DFT results

Cu2MnCr3Se8 in R-3m, calculated at 300 K / DFT (r2SCAN) (remark: metallic, and in good metals electrons carry most of the heat; the lattice part leaves out scattering by electrons, so may be too high) / phonon thermal conductivity 10 W m⁻¹ K⁻¹ / monoisotopic lattice thermal conductivity 11 W m⁻¹ K⁻¹ / lattice thermal conductivity of a polycrystal with 100 nm grains 5.1 W m⁻¹ K⁻¹ / lattice thermal diffusivity 5.3 mm²/s / constant-volume heat capacity 1.95 MJ/(m³ K) / heat-capacity-weighted relative anharmonic linewidth (% of phonon frequency) 0.68